DFT results

tetragonal Y₄SnGeTe₂ (I-4m2, No. 119) was studied in r2SCAN+rVV10, where its PDOS(EF) of tellurium 5p orbitals per eV per atom of Te equals 0.046.